Simulation summary

PBEsol run on MgY3Rh8 (space group Cm), neutral Rh-on-Y antisite defect (Rh_Y) (next to 3 Mg, 12 Rh and 1 Y), supercell of 36 atoms finished: density of states within about 0.4 eV of the Fermi level = 0.897 states/eV per atom
r2SCAN+D3(BJ)-ATM run on Ag2Cu3Al8 (space group Cmmm), Zn substituting for Ag, 1 in 4 finished: density of states within about 0.4 eV of the Fermi level = 0.244 states/eV per atom
SCAN+rVV10 run on CrB-type NbB, Cl dopant on a B site (Cl_B), 1 out of 14 finished: density of states within about 0.4 eV of the Fermi level = 0.341 states/eV per atom
r²SCAN run on La2Pd6B (space group P-3m1), neutral Pd-on-La antisite defect (Pd_La), supercell of 27 atoms finished: density of states within about 0.4 eV of the Fermi level = 0.311 states/eV per atom
HISS run on Mg3Y3PtPd2 (space group P31m), Ag dopant on a Mg site (Ag_Mg), 1 out of 9 finished: density of states within about 0.4 eV of the Fermi level = 0.553 states/eV per atom
PBEsol run on RuPt (space group R-3m), neutral vacant Pt site (Va_Pt), supercell of 32 atoms finished: density of states within about 0.4 eV of the Fermi level = 1.251 states/eV per atom
WC run on Mg2Ga (space group P-62c), Sn dopant on a Mg site (Sn_Mg) (13-fold site), doped with 8.33% tin finished: density of states within about 0.4 eV of the Fermi level = 0.348 states/eV per atom
HSE06 run on Mg5La6Ag (space group Cmmm), neutral vacant La site (Va_La) (14-fold site), supercell of 36 atoms finished: density of states within about 0.4 eV of the Fermi level = 0.861 states/eV per atom
HSE06 run on Zr4AuSnC2 (space group P-6m2), neutral vacant Sn site (Va_Sn), supercell of 32 atoms finished: density of states within about 0.4 eV of the Fermi level = 0.545 states/eV per atom
optPBE-vdW run on CaAuAgIn (space group F-43m), neutral vacant In site (Va_In), supercell of 32 atoms finished: density of states within about 0.4 eV of the Fermi level = 0.374 states/eV per atom
r²SCAN run on Sc4PtIn3 (space group P4/mmm), neutral In-on-Pt antisite defect (In_Pt), supercell of 32 atoms finished: density of states within about 0.4 eV of the Fermi level = 0.765 states/eV per atom
r2SCAN+SOC run on ZrTi3Ge2 (space group I4mm) finished: density of states within about 0.4 eV of the Fermi level = 0.937 states/eV per atom
LDA run on Ti2AlN MAX phase, Pb dopant on a Ti site (Pb_Ti), doped with 6.25% lead finished: density of states within about 0.4 eV of the Fermi level = 0.447 states/eV per atom
HSE06 run on MgIr4Zn2Ga (space group P4/mmm), Ge dopant on a Ga site (Ge_Ga), 1 out of 4 finished: density of states within about 0.4 eV of the Fermi level = 0.257 states/eV per atom
TASK run on YFeIn5 (space group Pmmm), Hf substituting for Y, 1 in 4 finished: density of states within about 0.4 eV of the Fermi level = 0.345 states/eV per atom, net spin moment of the cell = 0.000 μB, largest spin moment on one atom = 2.664 μB
HSEsol run on HfZrSeTe3 (space group Cm) finished: density of states within about 0.4 eV of the Fermi level = 0.125 states/eV per atom